crystal  symmetry  theory  calculated bandgap energy [eV]
lithium nitrate  R-3c  HSEsol  5.26
calcium tungsten oxide  P2/c  M06-SX  5.50